{"formula": "CdZn6O7", "sg": "Imm2", "case": "neutral O vacancy (site 2 of 4), 28-atom cell", "xc": "hybrid DFT (HSE06)", "calculated widest DOS gap near the Fermi level EF [eV]": 1.347, "calculated energy of the lowest unoccupied state relative to the highest occupied state [eV]": 1.347}
{"formula": "CdI2-type titanium ditelluride", "case": "2D form, 1 layer thick", "xc": "rev-vdW-DF2", "formation enthalpy [eV/atom]": -0.61}